First-principles data

r2SCAN gives MgZr3Ti (C2/m) a reflectance (λ = 450 nm) of 59 %, a reflectance (λ = 550 nm) of 59 %, a reflectance (λ = 633 nm) of 60 % and a reflectance (λ = 650 nm) of 61 %. r2SCAN gives CeRh (Cmcm) a reflectance (λ = 450 nm) of 57 %, a reflectance (λ = 550 nm) of 53 %, a reflectance (λ = 633 nm) of 53 % and a reflectance (λ = 650 nm) of 52 %.